Calculated properties

crystal	space group	case	theory	result
4H-SnS2	P63mc	-	LDA	V/N 21.9 Å³/atom
AgPN2	No. 122	under 16 GPa	HSE06	calculated E_g^dir 4.543 eV
MgNaN	No. 40	-	HSE06	calculated band gap E_g 0.42 eV
YScSeS	No. 8	-	r²SCAN	average nearest-neighbor distance around Sc (CN = 6) 2.735 Å; average nearest-neighbor distance around Y (CN = 6) 2.796 Å